DFT results

Mg5Rh (C2/m)
functional: r2SCAN
energy width ΔE of the hyperbolic window: 0.00 eV
average interband dielectric loss factor ε″ over the 800–2500 nm band: 42

La4ScTe8Y3 (R-3m)
functional: r2SCAN+rVV10
energy width ΔE of the hyperbolic window: 0.00 eV
average interband dielectric loss factor ε″ over the 800–2500 nm band: 4.1

HfMo6Ta5 (Immm)
functional: r2SCAN
energy width ΔE of the hyperbolic window: 0.00 eV
average interband dielectric loss factor ε″ over the 800–2500 nm band: 31

Sc5Pd4In (P4/mmm)
functional: r2SCAN
energy width ΔE of the hyperbolic window: 0.00 eV
average interband dielectric loss factor ε″ over the 800–2500 nm band: 18

Ge2Ni8Zn (Immm)
functional: r2SCAN
energy width ΔE of the hyperbolic window: 0.00 eV
average interband dielectric loss factor ε″ over the 800–2500 nm band: 53

Ag2In4Sc (P4/mmm)
functional: r2SCAN
energy width ΔE of the hyperbolic window: 0.00 eV
average interband dielectric loss factor ε″ over the 800–2500 nm band: 31

Ag3Na2Zn (R-3m)
functional: r2SCAN
energy width ΔE of the hyperbolic window: 0.00 eV
average interband dielectric loss factor ε″ over the 800–2500 nm band: 63

CdLi6Pb (R-3m)
functional: r2SCAN
energy width ΔE of the hyperbolic window: 0.00 eV
average interband dielectric loss factor ε″ over the 800–2500 nm band: 24

CuLaZn11 (C2/m)
functional: r2SCAN
energy width ΔE of the hyperbolic window: 0.00 eV
average interband dielectric loss factor ε″ over the 800–2500 nm band: 48

MnCo2 (Cmmm)
functional: r2SCAN
energy width ΔE of the hyperbolic window: 0.00 eV
average interband dielectric loss factor ε″ over the 800–2500 nm band: 38

Ga4MgPt3Sr2 (P-4m2)
functional: r2SCAN
energy width ΔE of the hyperbolic window: 0.00 eV
average interband dielectric loss factor ε″ over the 800–2500 nm band: 35

Ag5In2Sn (I4/mmm)
functional: r2SCAN
energy width ΔE of the hyperbolic window: 0.00 eV
average interband dielectric loss factor ε″ over the 800–2500 nm band: 45

Ga3Hf4Pt (Pmm2)
functional: r2SCAN
energy width ΔE of the hyperbolic window: 0.00 eV
average interband dielectric loss factor ε″ over the 800–2500 nm band: 42

AlBa2Pd2 (C2/c)
functional: r2SCAN
energy width ΔE of the hyperbolic window: 0.00 eV
average interband dielectric loss factor ε″ over the 800–2500 nm band: 35

BiMg3Zn (P21/m)
functional: r2SCAN
energy width ΔE of the hyperbolic window: 0.00 eV
average interband dielectric loss factor ε″ over the 800–2500 nm band: 35

Y2ScZn2 (Immm)
functional: r2SCAN
energy width ΔE of the hyperbolic window: 0.00 eV
average interband dielectric loss factor ε″ over the 800–2500 nm band: 30

NiPdSe (Pnma)
functional: r2SCAN
energy width ΔE of the hyperbolic window: 0.00 eV
average interband dielectric loss factor ε″ over the 800–2500 nm band: 46

MoTa8W2 (C2/m)
functional: r2SCAN
energy width ΔE of the hyperbolic window: 0.00 eV
average interband dielectric loss factor ε″ over the 800–2500 nm band: 40

In2Ni4Y3 (C2/m)
functional: r2SCAN
energy width ΔE of the hyperbolic window: 0.00 eV
average interband dielectric loss factor ε″ over the 800–2500 nm band: 37

CaPt2Si2 (P4/nmm)
functional: r2SCAN
energy width ΔE of the hyperbolic window: 0.16 eV
average interband dielectric loss factor ε″ over the 800–2500 nm band: 42

IrTe2Y3Zr3 (P-62m)
functional: r2SCAN
energy width ΔE of the hyperbolic window: 0.00 eV
average interband dielectric loss factor ε″ over the 800–2500 nm band: 34

GaLaPd3 (Imma)
functional: r2SCAN
energy width ΔE of the hyperbolic window: 0.00 eV
average interband dielectric loss factor ε″ over the 800–2500 nm band: 37

GaPd2Sr2Zn (Ibam)
functional: r2SCAN
energy width ΔE of the hyperbolic window: 0.00 eV
average interband dielectric loss factor ε″ over the 800–2500 nm band: 31

Ba2Mg2Pd (C2/c)
functional: r2SCAN
energy width ΔE of the hyperbolic window: 0.00 eV
average interband dielectric loss factor ε″ over the 800–2500 nm band: 33